Computed values

crystal  case  theory  remark  ΔEB(O 1s, initial state) with respect to the pristine-film O average [eV]  O 1s binding energy shift in the initial-state approximation, relative to the same atom without the defect [eV]
amorphous InGaZnO₄ (a-InGaZnO₄)  O atom (bonded to 2 In, 1 Ga and 1 Zn; 3.24 Å from the defect) at an O vacancy holding one H (charge +1; as H on metal; the missing O was bonded to 2 Ga and 1 Zn; nearest metals Zn at 2.2 Å, Ga at 2.2 Å, Ga at 2.4 Å, Zn at 2.8 Å and Ga at 3.2 Å)  r²SCAN  not checked against measurements; a learned potential made the glass; without the cell's charged background, about 0.2 eV higher per unit of positive charge; with the core hole its sign may differ  0.56  0.19